DFT results

| Formula | System | Functional | Remark | log₁₀ of the net reaction rate per surface site (s⁻¹) at 150 °C, side reactions ignored | log₁₀ of the net reaction rate per surface site (s⁻¹) at 250 °C, side reactions ignored | log₁₀ of the net reaction rate per surface site (s⁻¹) at 350 °C, side reactions ignored |
|---|---|---|---|---|---|---|
| a-SiO<sub>2</sub> with a surface OH coverage of 4.1 per nm² | reaction [C2H3O2]* + Ru(dmpd)2 → dmpd* + [C2H3O2]Ru(dmpd) (Ru(dmpd)2 = bis(2,4-dimethylpentadienyl)ruthenium) at a full inhibitor layer of acetic acid (bound by AcOH + OH* → C2H3O2* + H2O; 3.4 per nm²), 1.45 nm² slab cell, gas phase at 10 Pa | transition-state theory on r²SCAN+rVV10 | not checked against measurements; a higher saddle may lie on the way; from a constrained structure, not a true saddle; one patch of a glass that a learned potential made; the by-product is still bonded; the slab has a lower form; with estimated vibrations | -35.5 | -29.1 | -24.6 |